Computed values

Compound; Space group; Method; Remark; Result
VCr2AlB4; #47; DFT (r2SCAN); metallic, and in good metals electrons carry most of the heat; "bulk-to-shear modulus ratio 1.03; longitudinal wave speed cL 9.50 km/s; transverse wave speed cT 6.17 km/s; average sound velocity 6.77 km/s; T_Debye 975 K; κph,min 2.8 W m-1 K-1"
Zr2Mn3Sn; P63/mmc; DFT (r2SCAN); -; g(EF) 0.52 per eV per atom
C6H16I4N2Pb; #14; r2SCAN+rVV10; -; electron effective mass 0.46 m0
LaYPd3; #63; DFT (r2SCAN); -; "average Bader volume of La 22.0 Å^3; average Bader volume of Y 15.9 Å^3; average Bader volume of Pd 25.0 Å^3"
AgNiSnS4; #74; DFT (r2SCAN); -; "number of electrons in occupied 5p states per Sn atom 2.0; number of electrons in occupied 3p states per S atom 4.7; occupied S 3p band center relative to the Fermi level -3.36 eV"
K3Na2I5; #71; DFT (r2SCAN); -; non-SOC r2SCAN band gap 4.49 eV
RbSnClF2; Cm; r2SCAN+rVV10; -; "Cl-site Vzz 9.55 ×10²¹ V/m²; quadrupole asymmetry parameter for chlorine 0.00; magnitude of the Cl quadrupole coupling constant 18.9 MHz; Cl NQR frequency ν_NQR (highest line) 9.43 MHz; F-site Vzz 8.05 ×10²¹ V/m²; quadrupole asymmetry parameter for fluorine 0.21"
NaMnBr3; #148; r2SCAN+U+rVV10; -; electron effective mass 6.90 m0